{"formula": "silicon", "case": "Si-vacancy-assisted migration of Si-site N, -1 charge state, unpaired electrons: 2", "xc": "RPA+ on HSE06's orbitals", "remark": "The program warned of gap_may_close and lost_moment; this method missed its lab check", "energy barrier for migration in three dimensions [eV]": 3.11}
{"formula": "Bi₃InMo₂O₁₂", "sg": "#15", "case": "(110) face, outermost layer O, subsurface O, Mo, a half layer of O, O, O, Bi and Bi", "xc": "r²SCAN", "direction-averaged surface stress (tensile positive) [N/m]": -0.1}
{"formula": "SrCa₃Br₈", "sg": "#166", "xc": "HSE", "computed monolayer band gap [eV]": 6.40}
{"formula": "In₀.₇₅₄Al₀.₂₄₆P", "sg": "#216", "case": "chemically disordered alloy", "xc": "r2SCAN+rVV10", "formation energy from the elements [eV per atom]": -0.44}
{"formula": "ZrS3", "sg": "P21/m", "case": "P on S's site, site 2e at 0.03 0.25 0.83", "xc": "HSE", "(0/-) CTL above the VBM [eV]": 1.29, "(0/-) CTL below the CBM [eV]": 0.69}
{"formula": "aluminum nitride", "case": "Hf(Al)-Hf(Al) complex", "xc": "r²SCAN", "E_bind (Hf(Al)⁺ + Hf(Al)⁺ ⇌ (Hf(Al)-Hf(Al))²⁺, energy released on pairing) [eV]": -0.56, "E_bind (Hf(Al)⁰ + Hf(Al)⁺ ⇌ (Hf(Al)-Hf(Al))⁺, energy released on pairing) [eV]": 0.75, "E_bind (Hf(Al)⁰ + Hf(Al)⁰ ⇌ (Hf(Al)-Hf(Al))⁰, energy released on pairing) [eV]": 1.24, "E_bind (Hf(Al)⁻ + Hf(Al)⁰ ⇌ (Hf(Al)-Hf(Al))⁻, energy released on pairing) [eV]": 1.62, "E_bind (Hf(Al)⁻ + Hf(Al)⁻ ⇌ (Hf(Al)-Hf(Al))²⁻, energy released on pairing) [eV]": 1.43}
{"formula": "Tl₂AlF₅", "sg": "#63", "case": "(110) face, outermost layer a half layer of Tl, subsurface 2 F, from the bulk band edges", "xc": "HSE", "valence band maximum below the vacuum level [eV]": 6.72}
{"formula": "cesium hexafluorozirconate", "sg": "#164", "case": "Al(Zr)", "xc": "HSE", "remark": "further charges may be stable", "(0/-) CTL above the VBM [eV]": 2.34, "(0/-) CTL below the CBM [eV]": 6.88}
{"formula": "Ga₂GeSe", "sg": "#122", "case": "B(Ge), in the growth environment that most promotes this defect", "xc": "r2SCAN with HSE06 band edges", "energy of defect formation with the Fermi level at the gap centre [eV]": 0.94}
{"formula": "Cu₂MgO₄", "sg": "#88", "case": "Cr(Mg)", "xc": "HSE", "remark": "further charges may be stable", "(2+/+) CTL above the VBM [eV]": 1.18, "(2+/+) CTL below the CBM [eV]": 0.94}
{"formula": "monoclinic HfO2", "sg": "P21/c", "case": "vacancy of Hf next to a vacancy of O", "xc": "HSE", "remark": "the host may rearrange around v_Hf–v_O(+2); a lower state of v_Hf–v_O(+2) may be missing; v_Hf(+1) can rearrange into a lower defect; the host may rearrange around v_Hf(+1); a lower state of v_Hf(+1) may be missing", "E_bind (Fermi level at the host's own trapped hole's level, energy released on pairing) [eV]": -0.05}
{"formula": "monoclinic zirconium dioxide", "case": "diffusion of interstitial Cu, +1 charge state", "xc": "r²SCAN", "migration barrier in the (1 0 0) plane [eV]": 1.72, "3D migration energy Em (upper bound) [eV]": 2.38}
{"formula": "CaZrGeO₅", "sg": "#2", "case": "Hᵢ", "xc": "r2SCAN with HSE06 band edges", "(+/-) CTL above the VBM [eV]": 4.32, "(+/-) CTL below the CBM [eV]": 1.35}
{"formula": "CsMgCl₃·6H₂O", "sg": "#15", "case": "(001) face, outermost layer a half layer of CsCl₂, subsurface H", "xc": "r²SCAN", "computed surface bandgap Eg [eV]": 5.06}
{"formula": "Ba₄RhSbO₈", "sg": "#65", "case": "V(O), Wyckoff 4j, (x, y, z) = (0, 0.35, 0.5), defect E_f minimized over growth conditions", "xc": "r2SCAN with HSE06 band edges", "remark": "further charges may be stable", "energy of defect formation with the Fermi level at the gap centre [eV]": 1.69}
{"formula": "TiCoAs", "sg": "#62", "case": "Al at infinite dilution", "xc": "r²SCAN", "remark": "it replaces As; with a chemical potential of -1.48 eV for the replaced atom", "heat of solution ΔH_sol from the pure element [eV]": -0.15}